Calculated properties

At the r2SCAN meta-GGA level, Ag$_4$TlSe$_3$ in P4/mmm, tetragonal shows an atomic volume of 23.7 Å³/atom.